Q: What does optB88-vdW//rev-vdW-DF2 give for the reaction Rh(C2H4)2* → Rh(C2H4)* + C2H4* on Al/Rh-terminated RhAl(110) precovered with 5.9 AlCl per nm² (1.01 nm² cell) (remark: the same calculation in rev-vdW-DF2 missed its lab check on clean surfaces' barriers; an adsorbed state may be short-lived; the barrier may be too high, as the path starts above the reactants' lowest state; the layer rearranges into a higher form than its reference, and a lower one may exist; the barrier may be too low, as DFT didn't follow the whole path)?
A: The reverse activation barrier from the separately adsorbed products is 3.28 eV.

Q: What does HSE06 give for the Co_{Hf} defect in hafnon (HfSiO₄) (minimum-energy configuration at every charge state) (remark: the supercell may bias an open shell's anisotropy; not checked against measurements)?
A: The lowest principal value of the defect elastic dipole, q = -1, Fermi energy at the valence-band maximum (expansion positive) is -8.4 eV, the P_2 (principal elastic dipole components ordered P_1 ≤ P_2 ≤ P_3, positive = expansive), q = -1, E_F = E_VBM is -4.6 eV and the maximum principal elastic dipole, charge -1, E_F − E_VBM = 0 (positive for expansion) is 2.1 eV.

Q: What does HSE06 give for missing N atom near the interface of amorphous Al₂O₃ with amorphous Si₃N₄ (4.1 Å from interface 2 in a-Si₃N₄, coordinated by 2 Si) (remark: one site in one model; its rebonding leaves an atom further out short of a bond)?
A: The net spin magnetic moment in charge state +2 is 1 μ_B, the closest Si–Si distance across the vacancy at charge +2 is 3.14 Å and the largest atomic Hirshfeld spin population, on Si, charge state +2 is 0.26 μ_B.

Q: What does HSE06 give for a Si_{Hf}-Hᵢ pair in HfO₂ (Pca2₁, orthorhombic) (charge 0, spin 1/2, about C1 symmetry, nucleus: H with 1 O at 1.00 Å and 1 Hf at 2.57 Å, part of the defect, 1.88 Å from the atom with the most spin) (remark: this charge is never the stable one; the electron may be partly the host's own)?
A: The ¹H isotropic hyperfine coupling constant is -5.00 MHz, the ¹H anisotropic hyperfine constant b (A∥ = a + 2b) is 36.1 MHz, the site spin magnetisation (Voronoi-cell integration) is 0.221 electrons, the local s-channel spin population (PAW-sphere projection) is 0.001 electrons and the p-projected spin magnetization within the atom's PAW sphere is 0.021 electrons.

Q: What does HSE06 ΔSCF on r2SCAN+rVV10 geometries give for a Si atom (in H8NSi3; bonded to 3 H and N; one of 2 alike) of the adsorbed product of the step N-H* + SiH3(NSi2H6) → N-SiH2(NSi2H6)* + H2 on (0001) face of beta-Si₃N₄ bearing 6.0 NH₂ and 6.0 NH species per square nanometre (adsorption density 0.67 nm⁻²) (remark: its lab check passed, but had no case like this; the product may have lower forms)?
A: The Si 2p3/2 core ionization energy (relative to the vacuum level of the surface with no adsorbate, calibrated using one experimental peak) is 105.70 eV and the silicon 2p3/2 core-electron binding energy shift (ΔCEBE) from the same level in the substrate is 1.02 eV.

Q: What does RPBE on rescaled rev-vdW-DF2 geometries give for atomic N on the Cu(110) surface (1.8 N atoms/nm², most stable site) (remark: the same calculation in rev-vdW-DF2 missed its lab check on pure metals)?
A: The adsorption energy of N relative to gas-phase NH₃ − 3/2 H₂ (negative = exothermic) is 2.23 eV.

Q: What does r2SCAN+rVV10 give for the reaction O-InEt2* + H2O → O-InEt(OH)* + C2H6 (co-reactant's ligand exchange; following O-H* + InEt3 → O-InEt2* + C2H6; the grafted In is bonded to one O and one OH of the surface) on hydroxylated rutile SnO₂(110) with 4.7 terminal OH and 4.7 bridging OH per nm² (1.29 nm² surface cell) (remark: not checked against measurements; sensitive to the slab's thickness)?
A: The adsorption energy before reaction (negative if bound) is -0.79 eV, the E_rxn (separated products vs. separated reactants) is -1.09 eV, the energy of reaction from isolated reactants to adsorbed products, before any product desorbs is -1.39 eV and the energy of desorption of the gaseous product is 0.29 eV.

Q: What does harmonic transition-state theory on r2SCAN+rVV10//rev-vdW-DF2 give for the AlH(a) → Al(a) + H(a) dissociation step on the Pt(111) facet (remark: the same calculation in rev-vdW-DF2 missed its lab check on barriers; no saddle, as the path falls straight to the products)?
A: The log10 of the forward rate coefficient in s⁻¹ at 200 °C is 11.3, the log10 of the forward rate coefficient in s⁻¹ at 300 °C is 11.7, the log10 of the forward rate coefficient in s⁻¹ at 400 °C is 12.0 and the lg(k_rev/s⁻¹) at 300 °C, site-normalised, unit coverages is 11.0.

Q: What does r2SCAN on HSE06 geometries give for a La_{Hf}-N_{O} pair in ZrHfO₄ (Pc, monoclinic) (polar orthorhombic phase, Hf and Zr in alternate (001) planes, charge +1, spin 1/2, on the O site with 2 Hf and 2 Zr at a mean 2.19 Å, about C1 symmetry, nucleus: O with 2 Hf at 2.11 to 2.25 Å and 2 Zr at 2.16 to 2.38 Å, 2.63 Å from the atom with the most spin) (remark: this charge is never the stable one; in a test radical the isotropic part was over 25% off the all-electron value)?
A: The isotropic ¹⁷O hyperfine constant A_iso is -3.79 MHz and the ¹⁷O dipolar hyperfine coupling T (A∥ = a_iso + 2T) is -3.16 MHz.

Q: What does transition-state theory on PBEsol give for a single copper adatom on Al(111) whose surface layer is a quarter Co (remark: not checked against measurements; the adatom is partly embedded, or the surface buckles under it; the clean slab's structure differs between functionals; the added element's arrangement is assumed; the prefactor is assumed, and may be tenfold off)?
A: The Γ_ex per path for adatom exchange with a surface atom at 25 °C is 7.7e-13 s⁻¹, the Γ_ex per path for adatom exchange with a surface atom at 100 °C is 7.1e-08 s⁻¹, the Γ_ex per path for adatom exchange with a surface atom at 250 °C is 0.033 s⁻¹ and the Γ_ex per path for adatom exchange with a surface atom at 400 °C is 45 s⁻¹.

Q: What does r²SCAN give for Co diffusion along the coincidence interface of Ru(0001) with Ti-terminated TiN(111) (matched at 16:13 surface cells, rotated by 13.9°, TiN strained by 0.3% and 0.3%) (remark: this method missed its lab check; an idealized interface)?
A: The activation energy Q for diffusion parallel to [2-1-10], incl. any defect formation is 4.13 eV, the activation energy Q for diffusion parallel to [01-10], incl. any defect formation is 4.13 eV, the activation energy difference relative to bulk diffusion, along the easiest direction is -0.67 eV and the activation energy in the easiest direction minus the bulk value, plus the segregation energy is -1.12 eV.

Task: estimate the r2SCAN-D4//ωB97X-D3(BJ) result for the gas-phase reaction Cu[MeC(NMe)2] + O → Cu(CH₃NC(CH₃)NCH₂) + OH (Me-amd: N,N'-dimethylacetamidinate) (remark: the same calculation in ωB97M-V missed its lab check on activation energies; the saddle lies below the separated products).
Answer: enthalpy of activation at 298 K (triplet pathway, from separated reactants) -251.4 kJ/mol

Q: What does HSE06+D3(BJ) give for a Se vacancy–F complex near the amorphous Al₂O₃/monolayer WSe₂ interface (within 1L WSe₂, 1.6 Å away from interface no. 1) (remark: one site in one model; this method missed its lab check)?
A: The isotropic 183W hyperfine parameter at the most spin-polarized atom in charge state -2 is -7.4 MHz.

Task: estimate the r²SCAN result for an O atom (bonded to 2 In and 1 Ga; to 3 In and 1 Ga without the defect; 2.89 Å from the defect) at an O vacancy holding one H (charge -1; as H on metal; the missing O was bonded to 1 In and 2 Ga; nearest metals Ga at 1.7 Å, In at 2.0 Å, Ga at 3.0 Å, Ga at 3.5 Å and Ga at 3.5 Å) in amorphous In-Ga mixed oxide with a molar In-to-Ga ratio of 1:1 (remark: such values missed their lab check; a learned potential made the glass; it may ionize in a larger cell; metals trap two of the electrons, and in HSE06 such forms are almost never as stable as charge +1; includes a lasting rearrangement of the glass).
Answer: C_Q (e²qQ/h) of ¹⁷O 4.42 MHz and electric field gradient asymmetry parameter 0.66

Q: What does optB86b-vdW on r2SCAN geometries give for Ga dissolved in Al₃Ni₂ (P-3m1, trigonal) (rich limits from the elemental reference phases or the onset of spontaneous vacancy formation, neglecting secondary compound phases) (remark: the same calculation in r2SCAN missed its lab check; this route is in doubt)?
A: The activation energy for Ni-vacancy-mediated diffusion at equilibrium under Ni-rich conditions, referenced to the most stable site is 6.75 eV, the equilibrium E_a for Al-vacancy-assisted diffusion from the ground-state site, Ni-rich is 2.50 eV, the equilibrium E_a for Ni-vacancy-assisted diffusion from the ground-state site, Al-rich is 2.87 eV and the activation energy for Al-vacancy-mediated diffusion at equilibrium under Al-rich conditions, referenced to the most stable site is 3.77 eV.

Q: What does LAK on r2SCAN geometries give for an In atom (with a share of the trapped electrons; neighbours O at 2.08, 2.12, 2.19, 2.20 and 2.34 Å; nearest metal Ga at 3.07 Å; 2.19 Å from the defect) at an O vacancy with one H 4.4 Å away (charge -1; as H on metal; the missing O was bonded to 3 In; the metals nearest to the vacant site are In at 1.5 Å, In at 2.2 Å, Ga at 2.5 Å, In at 2.7 Å and In at 3.5 Å) in a-InGaZnO (In:Ga:Zn = 3:1:2) (remark: such values missed their lab check, which had only other elements; a learned potential made the glass; it may ionize in a larger cell; metals trap two of the electrons, and in HSE06 such forms are almost never as stable as charge +1; includes a lasting rearrangement of the glass)?
A: The QCC C_Q for In-115 is -275 MHz and the electric field gradient asymmetry parameter is 0.40.

Q: What does r2SCAN+rVV10//rev-vdW-DF2 give for the reaction NiCp(NO)* → Ni(Cp)* + NO* on Ni-terminated δ-Ni2Si(100) (axes b < a < c) precovered with 13.4 Si per nm² (surface cell area 1.05 nm²) (remark: the same calculation in rev-vdW-DF2 missed its lab check on clean surfaces' barriers)?
A: The transition-state level on the energy profile, with the gas-phase reactant as zero is -2.53 eV.

Q: What does r²SCAN give for Si diffusion along the Σ7 (21-30)[0001] symmetric tilt grain boundary in hcp Ru (remark: this method missed its lab check; may depend on the cell's width)?
A: The activation energy difference relative to bulk diffusion, along the easiest direction is -2.40 eV and the activation energy in the easiest direction minus the bulk value, plus the segregation energy is -3.77 eV.

Q: What does r²SCAN give for W on Al's site in MgAl2O4 spinel (Fd-3m)?
A: The d_min(W–O), q = -1 is 2.16 Å and the magnitude of the W displacement from its lattice site for defect charge -1 is 0.02 Å.

Task: estimate the r2SCAN+rVV10//rev-vdW-DF2 result for the reaction Co(Me-amd)2* + H* → Co(Me-amd)* + HMe-amd* on Co/Si-terminated CoSi2(110) (HMe-amd: N,N'-dimethylacetamidine, Me-amd: N,N'-dimethylacetamidinate) (remark: the same calculation in rev-vdW-DF2 missed its lab check; the saddle is only one stage's, and another may be higher; DFT didn't follow the whole path).
Answer: transition-state energy relative to the separately adsorbed reactants 1.28 eV

Q: What does HSE06 on r2SCAN geometries give for an O atom (bonded to 3 In; 3.15 Å from the defect) at an O vacancy (charge 0; the missing O was bonded to 2 In and 2 Zn; nearest metals In at 1.6 Å, Zn at 1.9 Å, In at 2.2 Å, Zn at 2.7 Å and In at 3.8 Å) in amorphous In-Zn mixed oxide with a molar In-to-Zn ratio of 5:1 (remark: such values missed their lab check; a learned potential made the glass; it may ionize in a larger cell)?
A: The C_Q (e²qQ/h) of ¹⁷O is 2.99 MHz.

Q: What does r2SCAN+rVV10 on r2SCAN geometries give for Ge_i in a-C:H with 36 at.% H (total charge 0, sample mean over the set of cells) (remark: not checked against measurements; the glass is a bond-switching model; an electronic state is unsure; charge or spin leaves the guest in some cells; a lower path may be missing; the glass settles at the lowest site, which raises the barrier)?
A: The effective migration barrier over 10 Å, measured from the lowest site is 2.64 eV.

Task: estimate the r²SCAN result for P42/nmc-phase Hf₀.₅Zr₀.₅O₂ with 6.25% La and 6.25% Gd cation substitution, compensated by vacancies on 3.12% of the O sites (zero external stress, random alloy modelled by one Hf₁₄Zr₁₄La₂Gd₂O₆₂ SQS) (remark: not checked against measurements; the tetragonal cell is distorted, and is tetragonal only on average).
Answer: mean electronic dielectric constant 4.80

Task: estimate the r2SCAN+rVV10 with HSE06 band edges result for the Mnᵢ defect in Al₂SbAs (P-4m2, tetragonal) (atomically ordered alloy, growth limit most favourable to defect formation, manganese chemical potential of -0.45 eV measured from the element) (remark: a lower state may be missing; the defect may not keep this charge in a larger cell; an unsure finite-size correction; not checked against measurements).
Answer: defect formation energy at the valence band maximum (q = +3) 1.09 eV

Q: What does rev-vdW-DF2 give for the AlCl–Cl bond-breaking step AlCl₂* → AlCl* + Cl* on Al-terminated D023-ZrAl₃(110)?
A: The Al–Cl distance in the transition state, breaking bond is 3.08 Å, the imaginary frequency of the transition state (magnitude, rigid slab) is 79 cm-1, the q_ads(TS), net Bader charge is -0.97 e and the ZPE(TS) − ZPE(reactant state) is -0.01 eV.

Task: estimate the optB88-vdW//rev-vdW-DF2 result for the dissociation of adsorbed SiCl₄ into adsorbed SiCl₃ and Cl on Ni/Si-terminated NiSi(111) with 7.8 preadsorbed Ni atoms per nm² (surface cell area 1.16 nm²) (remark: the same calculation in rev-vdW-DF2 missed its lab check on clean surfaces' barriers; DFT didn't follow the whole path; it binds differently on the clean surface).
Answer: ΔE_TS relative to the clean surface (gas-phase reference for both) -0.82 eV

Task: estimate the r²SCAN result for Rh dissolved in ZrC (Fm-3m, cubic) (rich limits from the elemental reference phases or the onset of spontaneous vacancy formation, neglecting secondary compound phases) (remark: not checked against measurements).
Answer: equilibrium interstitial diffusion activation energy Q in the Zr-rich limit, measured from its lowest-energy site 4.56 eV and equilibrium interstitial diffusion activation energy Q in the C-rich limit, measured from its lowest-energy site 5.24 eV

Task: estimate the HSE06 result for Pt on Mg's site in MgO (Fm-3m) (charge +1, spin 1/2, about D4h symmetry, nucleus: O with 1 Pt at 2.06 Å and 5 Mg at 2.13 to 2.18 Å, 2.06 Å from the atom with the most spin, mean of 4 alike).
Answer: p-projected spin magnetization within the atom's PAW sphere 0.008 electrons

Task: estimate the G0W0@ωB97X-D3(BJ)//ωB97X-D3(BJ) result for gaseous SiH3(OCH2CF3) (name: (2,2,2-trifluoroethoxy)silane) (remark: not checked against measurements).
Answer: IE of occupied level 12, numbered from the top with degenerate levels merged 20.5 eV, IE of occupied level 13, numbered from the top with degenerate levels merged 20.5 eV, IE of occupied level 14, numbered from the top with degenerate levels merged 22.7 eV, IE of occupied level 15, numbered from the top with degenerate levels merged 25.3 eV, IE of occupied level 16, numbered from the top with degenerate levels merged 32.3 eV and IE of occupied level 17, numbered from the top with degenerate levels merged 38.4 eV

Q: What does LAK on r2SCAN geometries give for an O atom (bonded to 2 In and 2 Zn; 3.86 Å from the defect) at an O vacancy (charge 0; the missing O was bonded to 2 In and 2 Zn; nearest metals Zn at 1.7 Å, In at 2.1 Å, In at 2.1 Å, Zn at 2.7 Å and Zn at 3.3 Å) in amorphous In-Zn oxide (In:Zn = 1:2) (remark: such values missed their lab check; a learned potential made the glass; it may ionize in a larger cell)?
A: The C_Q (e²qQ/h) of ¹⁷O is 1.45 MHz.

Q: What does HSE06-D3(BJ)//r2SCAN+rVV10 give for the reaction ZrI2* + F* + HI(g) → ZrI3* + HF(g) at a top Zr atom (originally bonded to 6 F) on amorphous ZrF₄ model (1.39 nm² surface cell) (remark: not checked against measurements; one site of one small amorphous model)?
A: The reaction energy for uptake of the ligand is 0.94 eV.

Q: What does LC-ωPBE-D3(BJ)/SMD//B3LYP-D4 with no outer waters and a literature proton hydration energy give for the dissociation of aqueous [B(C₂O₄)(OH)(H₂O)] into H⁺ and [B(C₂O₄)(OH)₂]⁻ (ligand, in any protonation state: oxalate) (remark: the same calculation in ωB97M-V/SMD missed its lab check; the method's mean absolute error on like measurements is 4.1 log units)?
A: The dissociation constant (pKa, 25 °C) is -5.2.